Simulation summary

Crystal & Space group & Case & Functional & Remark & Result \\
\hline
A15 Nb$_3$Sb & - & under uniaxial strain of -2% in the [001] direction & r2SCAN & - & density of states within about 0.2 eV of the Fermi energy 0.503 states/eV per atom; energy difference ΔE with respect to the unstrained lattice 7.368 meV per atom; uniaxial normal stress (compression negative) -6.290 GPa \\
Zr3SSe3Te2 & P3m1 & -2.4% biaxial strain in the (0001) plane & rev-vdW-DF2 & - & density of states within about 0.2 eV of the Fermi energy 0.274 states/eV per atom; energy difference ΔE with respect to the unstrained lattice 9.987 meV per atom; mean in-plane stress σ$_∥$ (positive = tensile) -2.397 GPa \\
Y2Ni2Zn & Immm & +2.25% shear strain between [100] and [010] & PBEsol & - & density of states within about 0.2 eV of the Fermi energy 0.684 states/eV per atom; energy difference ΔE with respect to the unstrained lattice 1.497 meV per atom; shear stress τ 1.182 GPa \\
Ba$_2$Pt$_3$AgSn$_4$ & P-4m2 & - & HSEsol+SOC & - & density of states within about 0.2 eV of the Fermi energy 0.400 states/eV per atom \\
In$_4$AlN$_4$Sb & R3m & +1% (0001) biaxial strain & r2SCAN & - & density of states within about 0.2 eV of the Fermi energy 0.137 states/eV per atom; energy difference ΔE with respect to the unstrained lattice 2.193 meV per atom; mean in-plane stress σ$_∥$ (positive = tensile) 2.114 GPa \\
Ti$_2$MnIr$_2$PdAl$_2$ & P-4m2 & - & r2SCAN & - & density of states within about 0.2 eV of the Fermi energy 0.292 states/eV per atom \\
CoNiCu & P3m1 & pressurized to 8 GPa & PBEsol & - & density of states within about 0.2 eV of the Fermi energy 1.013 states/eV per atom; mean magnitude of the group velocity on the Fermi surface 3.096 10⁵ m/s; spin polarisation of the electronic states near the Fermi level -65.84 %; maximum local spin moment 1.522 μB; magnetocrystalline anisotropy energy (MAE, easy axis positive) 0.033 meV per atom; magneto-crystalline anisotropy energy (MAE) per volume (positive values favour an easy axis) 0.507 MJ/m³ \\
Hf$_3$S & P6$_3$22 & - & LDA & - & density of states within about 0.2 eV of the Fermi energy 0.493 states/eV per atom; modulus of rigidity (Hill average) 45.41 GPa; polycrystalline Young's modulus (Hill) 123.6 GPa; elastic tensor component C$_{11}$ 212.5 GPa; elastic tensor component C$_{12}$ 111.3 GPa; elastic tensor component C$_{13}$ 125.5 GPa \\
LaPtBiO & P4/nmm & - & WC & - & density of states within about 0.2 eV of the Fermi energy 0.481 states/eV per atom \\
Pd$_2$Te & P6$_3$/mmc & - & M11-L & - & density of states within about 0.2 eV of the Fermi energy 0.617 states/eV per atom \\
Pt$_2$NiAuAl$_6$ & P3m1 & - & PBEsol & - & density of states within about 0.2 eV of the Fermi energy 0.195 states/eV per atom \\
AgCo$_4$Ni$_3$ & P3m1 & - & LDA & - & density of states within about 0.2 eV of the Fermi energy 1.125 states/eV per atom; spin polarisation of the electronic states near the Fermi level -67.10 %; maximum local spin moment 1.637 μB \\
Zr3CuAs & Cmcm & - & HSEsol & doubtful: it relaxed to a cell whose proportions differ from the given one's by over 8% & density of states within about 0.2 eV of the Fermi energy 0.647 states/eV per atom \\
CoIrAl2 & I4/mmm & - & r2SCAN & - & density of states within about 0.2 eV of the Fermi energy 0.410 states/eV per atom \\
Co$_2$HfSi$_2$ & I4/mmm & under uniaxial strain of +3% in the [110] direction & r2SCAN & - & density of states within about 0.2 eV of the Fermi energy 0.518 states/eV per atom; energy difference ΔE with respect to the unstrained lattice 11.20 meV per atom; uniaxial normal stress (compression negative) 8.519 GPa \\
MgIrRhAl & F-43m & +3% biaxial strain in the (001) plane, other dimensions held & WC & - & density of states within about 0.2 eV of the Fermi energy 0.290 states/eV per atom; mean magnitude of the group velocity on the Fermi surface 8.685 10⁵ m/s \\
A15 Ta$_3$Au & - & -2% (111) biaxial strain & r2SCAN & - & density of states within about 0.2 eV of the Fermi energy 1.303 states/eV per atom; energy difference ΔE with respect to the unstrained lattice 9.067 meV per atom; mean in-plane stress σ$_∥$ (positive = tensile) -4.502 GPa \\
Nb$_2$AlC MAX phase & P6$_3$/mmc & +2.4% shear, axes [1-100] and [11-20] & r2SCAN & - & density of states within about 0.2 eV of the Fermi energy 0.370 states/eV per atom; energy difference ΔE with respect to the unstrained lattice 3.069 meV per atom; shear stress τ 2.610 GPa \\
YZn$_2$Sn$_2$ & P4/nmm & - & r2SCAN & - & density of states within about 0.2 eV of the Fermi energy 0.416 states/eV per atom \\
ordered Ga$_{0.5}$Al$_{0.5}$Sb & Cm & - & LDA & - & density of states within about 0.2 eV of the Fermi energy 0.391 states/eV per atom; mean magnitude of the group velocity on the Fermi surface 9.992 10⁵ m/s \\
Hf2PdNi3Al2 & P3m1 & -1.5% uniaxial strain along [11-20], other dimensions held & PBEsol & - & density of states within about 0.2 eV of the Fermi energy 0.591 states/eV per atom; energy difference ΔE with respect to the unstrained lattice 3.116 meV per atom; uniaxial normal stress (compression negative) -4.136 GPa \\
YPd$_4$Cu$_2$Si & R-3m & -0.75% (0001) biaxial strain & PBEsol & - & density of states within about 0.2 eV of the Fermi energy 0.464 states/eV per atom; energy difference ΔE with respect to the unstrained lattice 1.225 meV per atom; mean in-plane stress σ$_∥$ (positive = tensile) -1.820 GPa \\
Co3Ir2Si5 & C2/m & - & optB88-vdW & - & density of states within about 0.2 eV of the Fermi energy 0.503 states/eV per atom \\
Ti$_3$V$_3$C$_4$ & P3m1 & - & mBEEF & - & density of states within about 0.2 eV of the Fermi energy 0.447 states/eV per atom; spin polarisation of the electronic states near the Fermi level 1.27 %; maximum local spin moment 0.952 μB \\
HfZrTaSe$_6$ & P3m1 & -0.5% (0001) biaxial strain & HSE06+D3(BJ) & - & density of states within about 0.2 eV of the Fermi energy 0.231 states/eV per atom \\
AuGaSeTe & P-6m2 & with the lattice vectors of InGaSeTe & optB88-vdW & - & density of states within about 0.2 eV of the Fermi energy 0.416 states/eV per atom \\
Ti4FeAu & P4/mmm & - & vdW-DF-cx & - & density of states within about 0.2 eV of the Fermi energy 0.618 states/eV per atom \\
ordered Ta$_{0.5}$Nb$_{0.5}$Ir$_3$ & P-6m2 & +4.5% (0001) biaxial strain & r2SCAN & - & density of states within about 0.2 eV of the Fermi energy 0.428 states/eV per atom; energy difference ΔE with respect to the unstrained lattice 113.6 meV per atom; mean in-plane stress σ$_∥$ (positive = tensile) 24.22 GPa \\
Nb$_2$TiTa$_2$C$_5$ & R3m & pressurized to 8 GPa & r2SCAN & - & density of states within about 0.2 eV of the Fermi energy 0.289 states/eV per atom \\
titanium monosulphide & P-6m2 & - & HSE06 & - & density of states within about 0.2 eV of the Fermi energy 0.092 states/eV per atom \\
RuMo$_3$ & P2$_1$/m & - & r2SCAN & - & density of states within about 0.2 eV of the Fermi energy 0.855 states/eV per atom \\
Ti$_5$WRu$_4$ & P4/mmm & pressurized to 4 GPa & PBEsol & - & density of states within about 0.2 eV of the Fermi energy 0.466 states/eV per atom \\